With DFT-r2SCAN, we obtain for an O atom (bonded to 1 In, 1 Ga and 1 Zn; 2.91 Å from the defect) at interstitial H (charge -1; as H on metal; nearest metals Zn at 1.6 Å, Zn at 1.7 Å, Zn at 2.9 Å, Zn at 3.1 Å and In at 3.3 Å) in low-density amorphous InGaZnO4 (5.53 g/cm³) (remark: not checked against measurements; a learned potential made the glass; usually not the lowest form at this charge; without the cell's charged background, about 0.2 eV higher per unit of positive charge; with the core hole its sign may differ) an initial-state O 1s binding energy relative to the average for oxygen in the defect-free film of -0.78 eV and an initial-state O 1s core-level binding energy shift relative to the same atom in the defect-free structure of -0.24 eV.
With DFT-r2SCAN, we obtain for B1 hafnium mononitride (remark: not checked against measurements) a Hf s contribution to the projected density of states at the Fermi level of 2 %, a Hf-d fraction of the projected DOS at the Fermi energy of 79 %, a N s contribution to the projected density of states at the Fermi level of 1 % and a N-p fraction of the projected DOS at the Fermi energy of 18 %.
Calculations on the etch step (*O)3SiF + HF(g) + MeOH(g) → (*O)2SiF2 + *OH + CH3OH(g) (HF breaking the Si-O back bond, with MeOH as the proton's relay) on α-cristobalite SiO2(101) at a single-silanol coverage of 4.9 groups/nm² (1.63 nm² slab model) with HSE06-D3(BJ)//r2SCAN+rVV10 with a CCSD(T) cluster correction (remark: r2SCAN+rVV10 missed its lab check on barriers) yield an activation energy from the adsorbed state of 1.71 eV, an ETS (relative to separated reactants) of 0.38 eV and a backward barrier from the surface-bound products of 0.73 eV.
Calculations on the aqueous-phase hydrolysis of the Si-N linkage by water in the Si(NH2)3-NHSi(CH3)3 cluster representing SiCN (microsolvated by 3 additional waters, in pure water, associative channel) with PBE0-D3(BJ)/SMD//B3LYP-D4 (remark: this method missed its lab check) yield a free energy of the pre-reaction complex with respect to the isolated reactants at 25 °C of -0.7 kJ/mol, a ΔG_TS1 relative to the sum of the isolated reactants (Si–O bond making, T = 25 °C) of 72.2 kJ/mol, a Gibbs free energy of the first intermediate (adduct) relative to the separated reactants at 25 °C of -6.6 kJ/mol, a relative Gibbs energy of TS2 (hydrogen transfer, 25 °C, separated reactants as zero) of 18.4 kJ/mol, a free energy of intermediate 2 (an adduct) with respect to the isolated reactants at 25 °C of 17.2 kJ/mol and a ΔG(separated reactants → H-transfer TS3) at 25 °C of 14.9 kJ/mol.
Calculations on O vacancy with 2 added F atoms near the amorphous SiO2/amorphous InGaZnO4 interface (0.8 Å deep in a-InGaZnO4, measured from interface 1) with DFT-r2SCAN (remark: one site in one model; a lower structure may be missing; not checked against measurements) yield a DFT reaction energy of passivation against F2 molecules, EF at mid-gap in amorphous InGaZnO4 (negative values exothermic) of -6.34 eV and an E_pass for passivation with 2 HF molecules and H2 evolution, negative if exothermic, EF = midgap of amorphous InGaZnO4 of -0.70 eV.
With r2SCAN+rVV10, we obtain for initially bare amorphous HfO2, after replacing 7.5 O per nm² by S (1.20 nm² cell) (remark: a rebuilt layer, which a real surface needn't reach; one patch of a glass that a learned potential made; the slab may be too thin) a change in vacuum level on surface modification, aligned to the potential in the slab interior of 1.10 eV.
With DFT-r2SCAN, we obtain for an O atom (bonded to 2 In and 2 Zn; 3.82 Å from the defect) at interstitial H (charge -1; as a hydroxyl; nearest metals Zn at 2.5 Å, Zn at 2.5 Å, Zn at 2.6 Å, Ga at 2.7 Å and In at 2.8 Å) in amorphous In-Ga-Zn oxide (In:Ga:Zn = 1:1:2) (remark: such values missed their lab check; a learned potential made the glass; metals trap two of the electrons, and in HSE06 such forms are almost never as stable as charge +1; includes a lasting rearrangement of the glass) a ¹⁷O NMR quadrupolar coupling parameter C_Q of -2.24 MHz and an EFG asymmetry parameter η of 0.71.
Calculations on the adsorbed product of the step GeH4 → GeH3* + H* on uncovered (111) face of iridium (surface coverage 0.98 nm⁻²) with r2SCAN on r2SCAN+rVV10 geometries (remark: the product may have lower forms) yield an electron work function (EWF) with adsorbate of 5.50 eV.
Calculations on Zn-doped tetragonal (P42/nmc) ZrO2 with Zn on 3.12% of cation sites and compensating vacancies on 1.56% of O sites (fully relaxed Zr31ZnO63 supercell, one special quasi-random structure) with DFT-HSE06 (remark: not checked against measurements) yield an average ion-clamped dielectric constant ε∞ of 4.69.
With a collision-limit estimate on PBE0-D3(BJ) with Lindemann falloff, we obtain for the gas-phase reaction cyclo[C(CH3)CH2CH2CHCHCH] → cyclo[C(CH3)CH2CHCHCHCH] + H (remark: not checked against measurements) a log10(k_max / s⁻¹) at 300 °C in 100 Pa N2, with k_max an upper bound on the rate constant of -10.1.
Calculations on GaAs (F-43m) with Ge on 3.12% of the Ga sites (6.9×10²⁰ cm⁻³) (periodic array of neutral dopants, at the undoped r2SCAN lattice, no spin-orbit coupling) with DFT-r2SCAN (remark: not checked against measurements) yield a ΔE_VBM (doped minus undoped, host cores aligned) of -0.037 eV, a band-unfolding weight of the VBM state of 100 %, a percentage contribution of germanium to the valence band maximum (VBM) of 0.5 %, a doping-induced conduction band edge shift (aligned at the host cores) of -0.208 eV, an unfolded weight at the conduction band edge Ec of 68 % and a Ge contribution to the conduction band minimum of 9.9 %.
Calculations on the gas-phase reaction Sc(iPr-amd)3 + H2O → Sc(OH)(iPr-amd)2 + HiPr-amd (iPr-amd: N,N'-diisopropylacetamidinato) with r2SCAN-D4//PBE0-D3(BJ) (remark: not checked against measurements) yield a reaction enthalpy at 298 K of 19.8 kJ/mol.
Calculations on gallium-site iridium (IrGa) in alpha-gallium(III) nitride (charge state +2) with DFT-PBEsol (remark: from a small supercell, whose images affect the defect strongly) yield an Ir–N distance to the 3 nearest N neighbors of 1.93 Å, a stretching force constant between iridium and each of its 3 nearest nitrogen atoms of 13.0 eV/Å², a separation between iridium and its 4th closest neighboring nitrogen atom of 1.97 Å and a k_stretch(Ir–N) for the 4th nearest N of 11.4 eV/Å².
With CCSD(T)//ωB97X-D3(BJ), we obtain for O atom loss from gaseous MoO2H2 to form Mo(O)H2 (remark: not checked against measurements; some of this molecule's thresholds have a large triples correction) a bond strength (BDE, 0 K) of 6.64 eV.
Calculations on Ti3O [#149] (geometry optimized at the r²SCAN level) with r2SCAN + Boltzmann transport with a constant relaxation time (remark: this method missed its lab check on Hall coefficients for a constant mean free path; a component's sign depends on the scattering that is assumed) yield an ordinary RH at 295 K (H ∥ a, low-field limit, negative if electron-like) of -3.10 ×10⁻¹⁰ m³/C, an ordinary Hall resistivity per unit field ρH/B at 295 K for weak B along c (negative for electron-like conduction) of 1.79 ×10⁻¹⁰ m³/C and an ordinary RH at 295 K (low-field limit, directional average, negative if electron-like) of -1.47 ×10⁻¹⁰ m³/C.
With PBE0-D3(BJ)//ωB97X-D3(BJ), we obtain for the RuH2⁺ (isomerized) + CO + 2e⁻ channel in electron-impact ionization of gas-phase RuH2(CO) (remark: not checked against measurements) a thermodynamic energy threshold E_thr at 0 K of 9.99 eV.
Calculations on the gas-phase dissociative electron attachment e⁻ + MoMeF → MoF + CH3⁻ with r2SCAN-D4//ωB97X-D3(BJ) (remark: not checked against measurements) yield a thermodynamic energy threshold E_thr at 0 K of 2.44 eV.
Calculations on the gas-phase reaction (CH3)3CNH2 → CH3C(CH3)NH2 + CH3 with ωB97M-V//PBE0-D3(BJ) yield a reaction enthalpy at 298 K of 341.6 kJ/mol.
Calculations on the reaction Ti(CH3)(Cp)* → Ti(CH3)* + (Cp)* on Si-terminated TiSi(210) (axes b < c < a) with rev-vdW-DF2 (remark: the saddle has no imaginary mode on a rigid slab; DFT didn't follow the whole path) yield a titanium-carbon distance in the activated complex (bond being broken) of 3.98 Å, a transition-state net Bader charge of the adsorbate of -0.15 e and a ZPE correction to Ea,fwd of -0.03 eV.
With r2SCAN+rVV10, we obtain for hydroxylated β-Ga2O3(010) (5.8 terminal and 5.8 bridging OH/nm²) after adsorption of 5.8 HCl/nm² (A = 1.37 nm² per surface cell) (remark: a rebuilt layer, which a real surface needn't reach) a mean net atomic charge (Bader) before modification, surface Ga that gains 1 added Cl neighbors of 2.00 e, a mean Bader charge of surface Ga bonded to 1 added Cl, after modification of 2.01 e, an initial mean bond distance to back-bonded O neighbors, intact bonds, for surface Ga that takes up 1 added Cl of 1.939 Å and a dbb(Ga–O), mean over intact back bonds, after modification, surface Ga bonded to 1 added Cl of 1.968 Å.
With RPBE//rev-vdW-DF2, we obtain for the reaction W(CH3)6* + H* → W(CH3)5* + CH4* on Si-terminated tetragonal WSi2(112) an activation energy Ea (reference: reactants adsorbed separately) of 1.30 eV.
With transition-state theory on r2SCAN+rVV10 (no better than guessing on published processes), we obtain for the initial uptake of bis(ethylcyclopentadienyl)ruthenium after the inhibitor acetic acid (100 Pa; a layer with a one-molecule gap in each cell wherever it stays) on bare TiN(100) surface relative to an amorphous Si3N4 surface with NH2 and NH densities of 4.3 and 4.3 nm⁻² (precursor pressure of 10 Pa) (remark: this method missed its lab check on sticking probabilities; first steps on ideal surfaces, not a film's selectivity; one patch of a glass that a learned potential made; the slab has a lower form; this approach missed its lab check on selectivity; uptake on Si3N4 is rough; uptake on TiN(100) is rough) a decades of uptake selectivity, TiN(100) over Si3N4, at 250 °C of 18.4 and a decades of uptake selectivity, TiN(100) over Si3N4, at 350 °C of 15.5.
Calculations on AlI/θ-CuAl2(001) (Al-terminated) with RPBE//rev-vdW-DF2 (remark: the same calculation in rev-vdW-DF2 missed its lab check) yield a ΔE_ads (negative for stable adsorption) of -1.51 eV and a formation energy relative to Al(s), HI(g) and H2(g) of -1.11 eV.
With PBE0-D3(BJ)//ωB97X-D3(BJ), we obtain for the gas-phase ion-pair formation e⁻ + RhCp(py) → RhCp⁻ + pyridine⁺ + e⁻ (py: pyridine) (remark: not checked against measurements) a thermodynamic energy threshold E_thr at 0 K of 10.35 eV.
With r2SCAN+rVV10, we obtain for free-standing defect-free graphene with one Co adatom, at 2% biaxial tensile strain (remark: this method missed its lab check) a depth of the deepest binding site below the free-atom energy (positive if bound) of 0.98 eV, an ETS (through-sheet penetration, free atom = 0) of 5.65 eV, a ΔE at the most stable site vs. bulk Co of 3.92 eV and a saddle-point energy for Co permeation through the sheet, relative to bulk Co of 10.54 eV.
Calculations on the reaction Ge-H* + HfCl4 → Ge-Cl* + HfHCl3 on dimerized (100) face of Si0.5Ge0.5 (2×1 reconstruction, every dimer atom singly H-terminated) (surface cell area 1.22 nm², p = 10 Pa) with transition-state theory on r2SCAN+rVV10 (remark: this method missed its lab check on sticking probabilities; one random arrangement of the alloy; with estimated vibrations) yield a log10 of the site-normalised net rate (s⁻¹) at 150 °C, parallel reactions not considered of -10.8, a log10 of the site-normalised net rate (s⁻¹) at 250 °C, parallel reactions not considered of -8.0, a log10 of the site-normalised net rate (s⁻¹) at 350 °C, parallel reactions not considered of -6.5 and a log10 of the site-normalised net rate (s⁻¹) at 450 °C, parallel reactions not considered of -5.6.
Calculations on the fragmentation of gas-phase CrO2Cl(NH2)⁺ to NH2⁺ and neutral CrO2Cl with ωB97M-V//ωB97X-D3(BJ) (remark: not checked against measurements; unsure, as CCSD(T) disagrees; the double hybrid and the other functionals disagree) yield a D(0 K) of 3.48 eV.
Calculations on TiO2:Y (rutile, 2 Y_Ti + 1 V_O in 8 f.u.) (pseudomorphic (110) film on RuO2, lowest-energy arrangement identified, monoclinic Cm, parent rutile axes, a ≤ b) with PBEsol on r2SCAN+rVV10 geometries (remark: not checked against measurements; the rutile cell is partly reconstructed; for one orientation of the dopants) yield a mean Born effective charge Z*aa of O of -2.43 e, an average Born effective charge of O along the b axis of -2.64 e and an average Born effective charge of O along the c axis of -2.91 e.
Calculations on O at the coincidence interface of Mo(110) with O-terminated α-quartz SiO2(0001) (one solute atom per 1.19 nm², matched at 17:6 surface cells, rotated by 4.7°, SiO2 strained by -0.9% and -4.3%) with DFT-PBEsol (remark: the same calculation in r2SCAN missed its lab check; an idealized interface, with no sites tried inside the SiO2; the partner has distorted; the conductor would break within itself first; the fracture surfaces are metastable; the bare oxygen-rich face may have a lower form) yield a change in ideal work of separation per segregant atom, Rice-Wang thermodynamic model, segregant on the Mo fracture surface (negative if embrittling) of -1.20 eV.
With HSE06 on r2SCAN geometries, we obtain for a Ga atom (with a share of the trapped electrons; neighbours O at 1.91, 1.91 and 1.92 Å; nearest metal Zn at 2.44 Å; 2.84 Å from the defect) at interstitial H (charge -1; as a hydroxyl; nearest metals Zn at 2.3 Å, Ga at 2.5 Å, In at 2.5 Å, Zn at 2.7 Å and Ga at 2.8 Å) in amorphous In-Ga-Zn oxide (In:Ga:Zn = 4:1:1) (remark: such values missed their lab check; a learned potential made the glass; it may ionize in a larger cell; metals trap two of the electrons, and in HSE06 such forms are almost never as stable as charge +1; the sign means little, as η is near 1) a ⁷¹Ga quadrupole coupling constant (C_Q) of -22.5 MHz and an EFG asymmetry parameter η of 0.98.
With DFT-HSE06, we obtain for tungsten at an interstitial site (W_i) in ZB gallium(III) arsenide (minimum-energy configuration at every charge state) a shift of the defect formation energy on -1.5% hydrostatic volume change, q = +1, Fermi level pinned at the valence band maximum of 59 meV, a shift of the defect formation energy on +1.5% hydrostatic volume change, q = +1, Fermi level pinned at the valence band maximum of -54 meV, a change in defect formation energy at -2% biaxial strain in the (001) plane, most favorable orientation, charge state +1, Fermi level at the VBM of 157 meV, a change in defect formation energy at +2% biaxial strain in the (001) plane, most favorable orientation, charge state +1, Fermi level at the VBM of 48 meV, a change in defect formation energy at -1% strain under uniaxial stress along [110] for charge state +1, most favorable orientation, Fermi level at the VBM of 70 meV and a change in defect formation energy at +1% strain under uniaxial stress along [110] for charge state +1, most favorable orientation, Fermi level at the VBM of 1 meV.
With harmonic transition-state theory on RPBE//rev-vdW-DF2, we obtain for the reaction Al(CH3)2Cl* + CoCl2* → Al(CH3)2Cl2* + CoCl* on Al/Co-terminated CoAl(110) (remark: a bond is so stretched that an adsorbate may be little more than its pieces; a pose with a barely broken bond is lower; the program warned about an electronic state; close to its periodic image, so may depend on the cell's size; only an estimate, as no saddle converged) a log10 of the reverse rate constant in s⁻¹ at 300 °C, per site at unit coverages of 3.5.